DFT results

formula & system & functional & remark & Seebeck coefficient α for a doping density of 1e+18/cm³ at 600 K [μV K⁻¹] & Seebeck coefficient α for a doping density of 1e+19/cm³ at 600 K [μV K⁻¹] & Seebeck coefficient α for a doping density of 1e+20/cm³ at 600 K [μV K⁻¹] & Seebeck coefficient α for a doping density of 1e+21/cm³ at 600 K [μV K⁻¹] \\
\hline
3R-MoSeS & conduction-band electrons & r2SCAN + SOC & The undoped crystal's own electrons and holes change the coefficient by 10 μV/K or more up to 10¹⁸ per cm³ at 900 K, and the second set's often at heavier doping and lower temperature too. Those values hang on the gap, and on giving electrons and holes the same relaxation time. r2SCAN usually makes a gap too narrow. HSE06 gives these bands a gap of 1.34 eV & -728 & -530 & -335 & -156 \\